formula  symmetry  case  theory  remark  result
Na₂CuNbO₄  P6̄m2  at 1.5 GPa  MACE-MPA-0 (machine-learned potential)  -  average volume per atom 13.4 A^3/atom
NbW₃SSe₇  P3m1  -  GFN1-xTB (tight binding)  -  DOS within ~0.4 eV of EF 0.296 states/eV per atom
ScAlN2  P3m1  -  GW (G0W0 from PBE)  -  calculated bandgap 4.08 eV
Ag₆AlPb  Pmm2  -  MACE-MPA-0 (machine-learned potential)  -  enthalpy of formation 0.02 eV/atom
In₃AlB₂N₆  Cm  -  r2SCAN meta-GGA  -  lattice parameter a 12.05 Å; unit-cell parameter b 3.164 Å; unit cell dimension c 7.237 Å; ρ 5.923 g/cm3; average nearest-neighbour interatomic distance 1.740 Å; interaxial angle β in the conventional cell 104.3 deg
Ga3NPAs  P3m1  -  DFT (PBEsol)  -  enthalpy of formation -0.17 eV/atom
Ba₃HfZrO₇  I4mm  -  LAK  doubtful: it includes the strain energy of another functional's geometry  enthalpy of formation -3.54 eV/atom
GeWO₅  I4mm  -  DFT (PBE)  -  enthalpy of formation -1.73 eV/atom